Ga2PbBr6 (R3) by r²SCAN+D3(BJ) -> lattice constant a 6.861 Å, lattice constant c 22.06 Å, density 4.576 g/cm³, mean distance to the nearest neighbour 2.466 Å, mean distance from Ga to its 4 nearest neighbours 2.391 Å
Y2MnPt3Si4 (P-4m2, #115), substitutional magnesium on the manganese site, 1 in 4 by GGA-PBEsol (remark: doubtful: the cells may be in different spin or electronic states, so their differences needn't come from the stated change) -> substitution energy -0.30 eV
BeNaP(11$\bar{2}$0) (#187), slab thickness = 3.7 Å by DFT-LDA (remark: doubtful: it includes the strain energy of another functional's geometry) -> surface energy 0.99 J/m²
ZnCuBa$_{2}$(010) (#38), slab thickness = 14.0 Å by r²SCAN -> work function 2.56 eV
Ca2Pt3PdSi4 (C222), neutral Pt vacancy (5-fold site), 30-atom cell by r²SCAN -> mean outward shift of the defect site's first shell of neighbours -0.162 Å, largest shift of a host atom 0.262 Å
SnAlS$_{2}$(100) (#140), slab thickness = 15.6 Å by r²SCAN+SOC -> density of states within about 0.2 eV of the Fermi level 0.149 states/eV per atom
Pd$_{25}$Nb$_{9}$Ge$_{2}$ (#71), middle dopant pair by r²SCAN -> shortest distance between the two Ge atoms 3.922 Å
Au2Ag (Pnma), (100) surface, 5.8 Å film by r²SCAN+SOC (remark: doubtful: the k-mesh, or the interpolation on it, may be too coarse) -> work function 4.68 eV
SrSeO$_{3}$(001) (#11), slab thickness = 12.5 Å by HSE -> surface energy 0.25 J/m²
CuNiYSi$_{2}$ (#119) by mBEEF -> density of states within about 0.4 eV of the Fermi level 0.390 states/eV per atom
CuRaB$_{2}$O$_{5}$ (#5) by HSE -> calculated gap between filled and empty levels 3.840 eV, largest spin moment on one atom 0.739 μB
WTi2Si2C5 (R3m) by r²SCAN -> density of states within about 0.4 eV of the Fermi level 0.265 states/eV per atom
ZnNi$_{2}$Mo(110) (#123), slab thickness = 9.3 Å by HSE -> density of states within about 0.2 eV of the Fermi level 0.486 states/eV per atom
BaLaAl2O6 (Fm-3m), neutral O vacancy, 40-atom cell, from the pure elements by MS-B86bl (remark: doubtful: it includes the strain energy of another functional's geometry) -> formation energy -0.09 eV
Al$_{3}$PdY$_{3}$Si$_{2}$ (#189) by HSEsol -> calculated band gap 0.00 eV
CaZn2GaSi, (100) film, about 8 Å thick (on the ordered crystal's own axes), with La for the outermost Ca by r²SCAN -> calculated band gap 0.00 eV
Ga5N2P2Sb (Cm) by rVV10 -> density of states within about 0.4 eV of the Fermi level 0.167 states/eV per atom
BaMnP (P4/nmm), (100) surface, 9.4 Å film by HSE03 (remark: doubtful) -> work function 2.55 eV
CsRb3Hg4 (P1) by r²SCAN -> mean distance from Rb to its 13 nearest neighbours 4.140 Å
Ni$_{2}$SrF$_{6}$ (#162) by r²SCAN (remark: doubtful) -> mean electron effective mass 6.41 electron masses
monoclinic CuBa$_{2}$Si$_{2}$O$_{7}$, neutral argon interstitial defect (Ar$_\text{i}$), pure-element reservoirs, 24-atom supercell by HSE (remark: doubtful: it includes the strain energy of another functional's geometry) -> formation energy 2.30 eV
SrRuFeGe2 (I-4m2, #119), neutral ruthenium vacancy, 25-atom cell by r²SCAN -> density of states within about 0.4 eV of the Fermi level 0.469 states/eV per atom, spin polarisation near the Fermi level -18.80 %, net spin moment of the cell 11.93 μB, largest spin moment on one atom 2.612 μB
InTe-II, lutetium dopant on an indium site (LuIn), 1 out of 16 by HSE -> density of states within about 0.4 eV of the Fermi level 0.389 states/eV per atom
Al$_{4}$Co$_{2}$TaTi (#99), vanadium dopant on a tantalum site, 1 out of 4 by SevenNet-l3i5 (machine-learned potential) -> substitution energy 0.46 eV